Calculated properties

NbCo2 [P63/mmc], -1.5% uniaxial strain along [0001], other dimensions held; HISS; calculated band gap 0.00 eV [lab value: unstrained NbCo2 (MgCu2 type, Fd-3m): band gap = 0 eV (a metal, no gap)]